Computed values

Compound	Space group	Functional	VRH shear modulus G [GPa]	E$_{VRH}$ [GPa]	Elastic stiffness constant C$_{11}$ [GPa]	Elastic stiffness constant C$_{12}$ [GPa]	Elastic stiffness constant C$_{13}$ [GPa]	Elastic stiffness constant C$_{33}$ [GPa]
BaSr$_2$Ge$_3$O$_9$	P4/mmm	rigid-ion Morse (force field)	103.9	264.9	272.1	161.3	157.7	266.4
AlMoCo$_6$	P$\bar{6}$m2	SevenNet-l3i5 (machine-learned potential)	64.52	175.6	291.8	205.4	131.9	373.2